Relaxed structures from a DFT study of NbAl3 (I4/mmm); D022 structure, in shear on (110) along [1-11]

They can include metastable forms, forms that only their symmetry keeps from distorting, and reference structures, such as a clean host or a free molecule. Many lattices were held, and may come from another functional.

The crystal (NbAl3), relaxed in r2SCAN with its shear strain held at 1.4% and its other strains free:
{"group": "P-1", "cell": {"a": 3.814, "b": 3.85, "c": 5.047, "alpha": 67.97, "beta": 68.18, "gamma": 89.99}, "sites": [["Al", "1e", 0.5, 0.5, 0], ["Al", "2i", 0.2498, 0.7504, 0.4997], ["Nb", "1a", 0, 0, 0]]}

The crystal (NbAl3), relaxed in r2SCAN with its shear strain held at 3.5% and its other strains free:
{"group": "P-1", "cell": {"a": 3.788, "b": 3.878, "c": 5.013, "alpha": 68.24, "beta": 68.74, "gamma": 89.96}, "sites": [["Al", "1e", 0.5, 0.5, 0], ["Al", "2i", 0.2496, 0.7512, 0.4993], ["Nb", "1a", 0, 0, 0]]}

The crystal (NbAl3), relaxed in r2SCAN with its shear strain held at 7% and its other strains free:
{"group": "P-1", "cell": {"a": 3.747, "b": 3.927, "c": 4.96, "alpha": 68.73, "beta": 69.62, "gamma": 89.83}, "sites": [["Al", "1e", 0.5, 0.5, 0], ["Al", "2i", 0.2494, 0.7524, 0.4986], ["Nb", "1a", 0, 0, 0]]}

The crystal (NbAl3), relaxed in r2SCAN with its shear strain held at 10.5% and its other strains free:
{"group": "P-1", "cell": {"a": 3.708, "b": 3.98, "c": 4.912, "alpha": 69.24, "beta": 70.42, "gamma": 89.61}, "sites": [["Al", "1e", 0.5, 0.5, 0], ["Al", "2i", 0.2492, 0.7538, 0.4978], ["Nb", "1a", 0, 0, 0]]}

The crystal (NbAl3), relaxed in r2SCAN with its shear strain held at 14% and its other strains free:
{"group": "P-1", "cell": {"a": 3.669, "b": 4.037, "c": 4.872, "alpha": 69.77, "beta": 71.18, "gamma": 89.33}, "sites": [["Al", "1e", 0.5, 0.5, 0], ["Al", "2i", 0.2494, 0.7553, 0.4969], ["Nb", "1a", 0, 0, 0]]}

The crystal (NbAl3), relaxed in r2SCAN with its shear strain held at 17.5% and its other strains free:
{"group": "P-1", "cell": {"a": 3.626, "b": 4.103, "c": 4.839, "alpha": 70.32, "beta": 71.76, "gamma": 89.0}, "sites": [["Al", "1e", 0.5, 0.5, 0], ["Al", "2i", 0.2498, 0.7568, 0.4961], ["Nb", "1a", 0, 0, 0]]}

The crystal (NbAl3), relaxed in r2SCAN with its shear strain held at 21% and its other strains free:
{"group": "P-1", "cell": {"a": 3.576, "b": 4.175, "c": 4.817, "alpha": 70.94, "beta": 72.25, "gamma": 88.64}, "sites": [["Al", "1e", 0.5, 0.5, 0], ["Al", "2i", 0.2506, 0.7583, 0.4953], ["Nb", "1a", 0, 0, 0]]}

The crystal (NbAl3), relaxed in r2SCAN with its shear strain held at 24.5% and its other strains free:
{"group": "P-1", "cell": {"a": 3.521, "b": 4.249, "c": 4.806, "alpha": 71.6, "beta": 72.76, "gamma": 88.22}, "sites": [["Al", "1e", 0.5, 0.5, 0], ["Al", "2i", 0.2512, 0.7592, 0.4952], ["Nb", "1a", 0, 0, 0]]}

The crystal (NbAl3), relaxed in r2SCAN with its shear strain held at 28% and its other strains free:
{"group": "P-1", "cell": {"a": 3.429, "b": 4.34, "c": 4.825, "alpha": 72.27, "beta": 73.16, "gamma": 87.85}, "sites": [["Al", "1e", 0.5, 0.5, 0], ["Al", "2i", 0.2505, 0.7582, 0.4966], ["Nb", "1a", 0, 0, 0]]}

The crystal (NbAl3), relaxed in r2SCAN with its shear strain held at 26.25% and its other strains free:
{"group": "P-1", "cell": {"a": 3.487, "b": 4.288, "c": 4.807, "alpha": 71.97, "beta": 73.0, "gamma": 88.01}, "sites": [["Al", "1e", 0.5, 0.5, 0], ["Al", "2i", 0.2511, 0.7591, 0.4957], ["Nb", "1a", 0, 0, 0]]}

The crystal (NbAl3), relaxed in r2SCAN with its shear strain held at 23.26% and its other strains free:
{"group": "P-1", "cell": {"a": 3.542, "b": 4.222, "c": 4.807, "alpha": 71.37, "beta": 72.58, "gamma": 88.38}, "sites": [["Al", "1e", 0.5, 0.5, 0], ["Al", "2i", 0.2508, 0.7589, 0.4952], ["Nb", "1a", 0, 0, 0]]}

The crystal (NbAl3), relaxed in PBEsol with its shear strain held at 1.4% and its other strains free:
{"group": "P-1", "cell": {"a": 3.807, "b": 3.843, "c": 5.044, "alpha": 68.0, "beta": 68.21, "gamma": 89.99}, "sites": [["Al", "1e", 0.5, 0.5, 0], ["Al", "2i", 0.2498, 0.7505, 0.4997], ["Nb", "1a", 0, 0, 0]]}

The crystal (NbAl3), relaxed in PBEsol with its shear strain held at 3.5% and its other strains free:
{"group": "P-1", "cell": {"a": 3.781, "b": 3.871, "c": 5.01, "alpha": 68.28, "beta": 68.77, "gamma": 89.96}, "sites": [["Al", "1e", 0.5, 0.5, 0], ["Al", "2i", 0.2496, 0.7512, 0.4992], ["Nb", "1a", 0, 0, 0]]}

The crystal (NbAl3), relaxed in PBEsol with its shear strain held at 7% and its other strains free:
{"group": "P-1", "cell": {"a": 3.74, "b": 3.921, "c": 4.957, "alpha": 68.77, "beta": 69.64, "gamma": 89.83}, "sites": [["Al", "1e", 0.5, 0.5, 0], ["Al", "2i", 0.2494, 0.7526, 0.4984], ["Nb", "1a", 0, 0, 0]]}

The crystal (NbAl3), relaxed in PBEsol with its shear strain held at 10.5% and its other strains free:
{"group": "P-1", "cell": {"a": 3.701, "b": 3.973, "c": 4.91, "alpha": 69.3, "beta": 70.43, "gamma": 89.62}, "sites": [["Al", "1e", 0.5, 0.5, 0], ["Al", "2i", 0.2494, 0.7541, 0.4975], ["Nb", "1a", 0, 0, 0]]}

The crystal (NbAl3), relaxed in PBEsol with its shear strain held at 14% and its other strains free:
{"group": "P-1", "cell": {"a": 3.662, "b": 4.031, "c": 4.87, "alpha": 69.85, "beta": 71.16, "gamma": 89.34}, "sites": [["Al", "1e", 0.5, 0.5, 0], ["Al", "2i", 0.2496, 0.7557, 0.4965], ["Nb", "1a", 0, 0, 0]]}

The crystal (NbAl3), relaxed in PBEsol with its shear strain held at 17.5% and its other strains free:
{"group": "P-1", "cell": {"a": 3.617, "b": 4.098, "c": 4.839, "alpha": 70.43, "beta": 71.71, "gamma": 89.03}, "sites": [["Al", "1e", 0.5, 0.5, 0], ["Al", "2i", 0.2502, 0.7573, 0.4956], ["Nb", "1a", 0, 0, 0]]}

The crystal (NbAl3), relaxed in PBEsol with its shear strain held at 24.5% and its other strains free:
{"group": "P-1", "cell": {"a": 3.501, "b": 4.251, "c": 4.814, "alpha": 71.75, "beta": 72.64, "gamma": 88.33}, "sites": [["Al", "1e", 0.5, 0.5, 0], ["Al", "2i", 0.2519, 0.7599, 0.4946], ["Nb", "1a", 0, 0, 0]]}

The crystal (NbAl3), relaxed in PBEsol with its shear strain held at 28% and its other strains free:
{"group": "P-1", "cell": {"a": 3.015, "b": 4.652, "c": 5.188, "alpha": 68.24, "beta": 73.68, "gamma": 89.64}, "sites": [["Al", "1e", 0.5, 0.5, 0], ["Al", "2i", 0.249, 0.7519, 0.5011], ["Nb", "1a", 0, 0, 0]]}

The crystal (NbAl3), relaxed in PBEsol with its shear strain held at 21% and its other strains free:
{"group": "P-1", "cell": {"a": 3.563, "b": 4.172, "c": 4.82, "alpha": 71.09, "beta": 72.18, "gamma": 88.71}, "sites": [["Al", "1e", 0.5, 0.5, 0], ["Al", "2i", 0.251, 0.7588, 0.4948], ["Nb", "1a", 0, 0, 0]]}

The crystal (NbAl3), relaxed in RPBE with its shear strain held at 1.4% and its other strains free:
{"group": "P-1", "cell": {"a": 3.857, "b": 3.893, "c": 5.108, "alpha": 68.0, "beta": 68.21, "gamma": 89.99}, "sites": [["Al", "1e", 0.5, 0.5, 0], ["Al", "2i", 0.2498, 0.7504, 0.4998], ["Nb", "1a", 0, 0, 0]]}

The crystal (NbAl3), relaxed in RPBE with its shear strain held at 3.5% and its other strains free:
{"group": "P-1", "cell": {"a": 3.831, "b": 3.92, "c": 5.073, "alpha": 68.29, "beta": 68.76, "gamma": 89.95}, "sites": [["Al", "1e", 0.5, 0.5, 0], ["Al", "2i", 0.2495, 0.7512, 0.4993], ["Nb", "1a", 0, 0, 0]]}

The crystal (NbAl3), relaxed in RPBE with its shear strain held at 7% and its other strains free:
{"group": "P-1", "cell": {"a": 3.791, "b": 3.969, "c": 5.019, "alpha": 68.79, "beta": 69.63, "gamma": 89.82}, "sites": [["Al", "1e", 0.5, 0.5, 0], ["Al", "2i", 0.2493, 0.7528, 0.4983], ["Nb", "1a", 0, 0, 0]]}

The crystal (NbAl3), relaxed in RPBE with its shear strain held at 10.5% and its other strains free:
{"group": "P-1", "cell": {"a": 3.751, "b": 4.022, "c": 4.971, "alpha": 69.33, "beta": 70.44, "gamma": 89.61}, "sites": [["Al", "1e", 0.5, 0.5, 0], ["Al", "2i", 0.2492, 0.7542, 0.4976], ["Nb", "1a", 0, 0, 0]]}

The crystal (NbAl3), relaxed in RPBE with its shear strain held at 14% and its other strains free:
{"group": "P-1", "cell": {"a": 3.712, "b": 4.082, "c": 4.931, "alpha": 69.88, "beta": 71.12, "gamma": 89.32}, "sites": [["Al", "1e", 0.5, 0.5, 0], ["Al", "2i", 0.2493, 0.7558, 0.4967], ["Nb", "1a", 0, 0, 0]]}

The crystal (NbAl3), relaxed in RPBE with its shear strain held at 17.5% and its other strains free:
{"group": "P-1", "cell": {"a": 3.668, "b": 4.15, "c": 4.899, "alpha": 70.48, "beta": 71.66, "gamma": 88.99}, "sites": [["Al", "1e", 0.5, 0.5, 0], ["Al", "2i", 0.2499, 0.7576, 0.4957], ["Nb", "1a", 0, 0, 0]]}

The crystal (NbAl3), relaxed in RPBE with its shear strain held at 21% and its other strains free:
{"group": "P-1", "cell": {"a": 3.617, "b": 4.223, "c": 4.879, "alpha": 71.13, "beta": 72.14, "gamma": 88.63}, "sites": [["Al", "1e", 0.5, 0.5, 0], ["Al", "2i", 0.2509, 0.7593, 0.4949], ["Nb", "1a", 0, 0, 0]]}

The crystal (NbAl3), relaxed in RPBE with its shear strain held at 24.5% and its other strains free:
{"group": "P-1", "cell": {"a": 3.56, "b": 4.298, "c": 4.87, "alpha": 71.82, "beta": 72.62, "gamma": 88.21}, "sites": [["Al", "1e", 0.5, 0.5, 0], ["Al", "2i", 0.2515, 0.7603, 0.4949], ["Nb", "1a", 0, 0, 0]]}

The crystal (NbAl3), relaxed in RPBE with its shear strain held at 28% and its other strains free:
{"group": "P-1", "cell": {"a": 3.05, "b": 4.717, "c": 5.261, "alpha": 68.16, "beta": 73.69, "gamma": 89.63}, "sites": [["Al", "1e", 0.5, 0.5, 0], ["Al", "2i", 0.2487, 0.7517, 0.5017], ["Nb", "1a", 0, 0, 0]]}

The crystal (NbAl3), relaxed in RPBE with its shear strain held at 22.47% and its other strains free:
{"group": "P-1", "cell": {"a": 3.595, "b": 4.253, "c": 4.873, "alpha": 71.43, "beta": 72.36, "gamma": 88.47}, "sites": [["Al", "1e", 0.5, 0.5, 0], ["Al", "2i", 0.2508, 0.7596, 0.495], ["Nb", "1a", 0, 0, 0]]}
